Calculated properties

monoclinic HfO2 (P21/c), Sc on Hf's site next to interstitial H, charge +1, spin 1/2, about C1 symmetry by HSE06 → spin population summed over all H atoms 0.00 electrons, spin population summed over all Hf atoms -0.03 electrons, spin population summed over all O atoms 1.04 electrons, spin population summed over all Sc atoms -0.01 electrons